First-principles data

Calculations on wurtzite SeZn (space group P6_3mc, No. 186) (+2% biaxial strain parallel to (0001)) with PET-MAD-S 1.6 (machine-learned potential) yield an energy difference ΔE with respect to the unstrained lattice of 6.782 meV/atom and a mean in-plane normal stress in the tension-positive convention of 2.338 GPa.
With DFT-PBEsol, we obtain for zinc tin nitride (ZnSnN2) (space group P-6m2, No. 187) (under uniaxial strain of +2% in the [1-100] direction, other dimensions fixed) (remark: doubtful) an average DOS within approximately ±0.2 eV of the Fermi level of 0.116 states/eV per atom.
With DFT (LDA), we obtain for hafnium niobium silicide (HfNb3Si4) (space group Pm, No. 6) a formation energy per atom of -0.69 eV/atom.
Calculations on magnesium cadmium zinc oxide (MgCdZnO3) (space group P3m1, No. 156) (+1.5% [0001] uniaxial strain) with DFT-PBE yield a cell length a of 3.348 Å, a unit-cell edge length c of 8.545 Å, a mass per unit volume of 5.006 g cm⁻³, an avg. NN distance r_NN of 2.028 Å, a shortest center-to-vertex distance in the Cd coordination polyhedron of 2.189 Å and a distance from cadmium to the furthest atom in its first coordination sphere of 2.245 Å.